First-principles data

binary-encounter-Bethe (BEB) theory on G0W0 levels//ωB97X-D3(BJ) predicts that gaseous Ta(NMe2) (name: (dimethylamido)tantalum) (remark: not checked against measurements) has a σ_ion (total, electron impact, 8 eV) of 1.10 Å², a σ_ion (total, electron impact, 10 eV) of 2.78 Å², a σ_ion (total, electron impact, 12 eV) of 4.33 Å², a σ_ion (total, electron impact, 15 eV) of 6.43 Å², a σ_ion (total, electron impact, 20 eV) of 9.72 Å² and a σ_ion (total, electron impact, 30 eV) of 13.7 Å².
HSE predicts that N(O)-Li(Mg) in rock-salt MgO (charge +3, spin 1/2, about Cs symmetry, nucleus: O with 6 Mg at 2.09 to 2.15 Å, 2.56 Å from the atom with the most spin) has a principal component of A(¹⁷O) with the smallest absolute value of 2.52 MHz, an oxygen-17 hyperfine interaction tensor eigenvalue with the middle absolute value of 2.98 MHz, a largest-magnitude principal value of the ¹⁷O hyperfine tensor of -10.7 MHz and a core correction A_1c to the ¹⁷O Fermi-contact hyperfine coupling of 3.37 MHz.
LC-ωPBE-D3(BJ)/SMD//B3LYP-D4 predicts that the aqueous reaction H3PO4 + AlCl2(AsH2)(H2O) → P(O)(OH)2(OAlCl2(H2O)) + AsH3 (undissociated molecules at 1 mol/L in pure water, no explicit solvent) (remark: checked against only a few measurements) has a reaction free energy at 25 °C of -108.0 kJ/mol.
PBEsol on HSE06 geometries predicts that S(N)-Cd(Ga) in wurtzite GaN (space group P63mc) (charge +1, spin 1/2, about C1 symmetry, nucleus: Ga with 4 N at 1.93 to 1.95 Å, 1.95 Å from the atom with the most spin, the higher in isotropic coupling's size of 2 such) has an e²qQ/h for ⁶⁹Ga of 6.02 MHz and a ∫(ρ↑ − ρ↓) dV over the atom's Voronoi cell of -0.001 electrons.